DFT results

* Hf3Zr2Se10 (P-3m1), +1% biaxial strain in the (0001) plane, other dimensions held: HSE06@PBE computed smallest direct gap 1.982 eV
* AgCoP2O7 (P21): DFT-r2SCAN largest spin moment on one atom 2.920 μB